Computed values

Task: estimate the AM05 result for a (11-20)-oriented Ni2In3 surface (P-3m1, no. 164) (4.4 Å slab) (remark: doubtful: it includes the strain energy of another functional's geometry).
Answer: surface energy 1.20 J/m2

Task: estimate the r2SCAN meta-GGA result for a (100)-oriented Y2GaSi2 surface (Immm, no. 71) (8.0 Å slab).
Answer: surface energy 1.35 J/m2

Q: What does r2SCAN meta-GGA give for the (10-10) surface of YRh4Ga2Al (R-3m) (6.2 Å film)?
A: The surface energy is 1.80 J/m2.

Q: What does HSE12s give for a (010)-oriented Ba6IrO2 surface (C2/m, no. 12) (8.7 Å slab) (remark: doubtful: it includes the strain energy of another functional's geometry)?
A: The surface energy is 0.32 J/m2.

Q: What does DFT (PBEsol) give for a (010)-oriented Pb6Se5Te surface (C2/m, no. 12) (6.5 Å slab)?
A: The surface energy is 0.59 J/m2.

Q: What does r2SCAN meta-GGA give for a (11-20)-oriented BaMgBiH surface (P3m1, no. 156) (4.8 Å slab)?
A: The surface energy is 0.62 J/m2.

Task: estimate the r2SCAN meta-GGA result for a (11-20)-oriented Co3Zn surface (P-6m2, no. 187) (5.0 Å slab).
Answer: surface energy 2.03 J/m2

Task: estimate the r2SCAN+rVV10 result for a (110)-oriented Sr4Mg3Ag surface (P4/mmm, no. 123) (5.7 Å slab).
Answer: surface energy 0.56 J/m2

Q: What does PET-MAD-S 1.6+D3(BJ) (machine-learned potential) give for a (010)-oriented Cd2ZnS2Te surface (Imm2, no. 44) (8.4 Å slab)?
A: The surface energy is 0.51 J/m2.

Q: What does DFT (PBEsol) give for a (110)-oriented AgCu9 surface (Pmmm, no. 47) (6.3 Å slab)?
A: The surface energy is 1.50 J/m2.

Task: estimate the vdW-DF result for a (100)-oriented LaHf2Ir2 surface (I4/mmm, no. 139) (8.9 Å slab) (remark: doubtful: it includes the strain energy of another functional's geometry).
Answer: surface energy 1.77 J/m2

Task: estimate the HSE06 hybrid DFT result for a (100)-oriented dihafnium silicide surface (I4/mcm, no. 140) (6.5 Å slab) (remark: doubtful: it includes the strain energy of another functional's geometry).
Answer: surface energy 2.79 J/m2

Q: What does r2SCAN+SOC give for the (110) surface of Mg4La5Al (P4/mmm) (5.5 Å film) (remark: doubtful: it includes the strain energy of another functional's geometry)?
A: The surface energy is 0.86 J/m2.

Q: What does r2SCAN+D3(BJ) give for a (100)-oriented Mg6AuGa surface (I4/mmm, no. 139) (4.9 Å slab)?
A: The surface energy is 0.84 J/m2.

Q: What does r2SCAN meta-GGA give for a (100)-oriented FePt2Ni8 surface (C2/m, no. 12) (12.3 Å slab)?
A: The surface energy is 2.34 J/m2.

Q: What does PET-OMat-S+D3(BJ) (machine-learned potential) give for a (010)-oriented Ga5NPAs3 surface (Cm, no. 8) (7.6 Å slab)?
A: The surface energy is 0.78 J/m2.

Q: What does DFT (PBEsol) give for a (100)-oriented Rh4Co5 surface (I4/mmm, no. 139) (7.7 Å slab)?
A: The surface energy is 2.68 J/m2.

Q: What does optPBE-vdW give for the (100) surface of LuHOSe (P21/m) (15.2 Å film) (remark: doubtful: it includes the strain energy of another functional's geometry)?
A: The surface energy is 0.58 J/m2.

Task: estimate the r2SCAN meta-GGA result for the (010) surface of HfPtSi (P21/m) (3.9 Å film).
Answer: surface energy 2.22 J/m2

Task: estimate the SevenNet-l3i5 (machine-learned potential) result for the (010) surface of CdZn4Te5 (Cm) (8.7 Å film).
Answer: surface energy 0.20 J/m2

Task: estimate the PET-OMAD-S (machine-learned potential) result for the (100) surface of Sc2Cu2In (P4/mbm) (14.3 Å film).
Answer: surface energy 1.49 J/m2

Task: estimate the DFT (PBEsol) result for a (100)-oriented SrCuZn3 surface (Cmcm, no. 63) (12.0 Å slab).
Answer: surface energy 0.90 J/m2

Task: estimate the DFT (PBEsol) result for the (100) surface of Cd3Zn2SeTe4 (I-4m2) (8.8 Å film).
Answer: surface energy 0.27 J/m2

Q: What does HSEsol give for a (100)-oriented Ag5F4Br surface (I4/m, no. 87) (3.9 Å slab) (remark: doubtful: it includes the strain energy of another functional's geometry)?
A: The surface energy is 0.33 J/m2.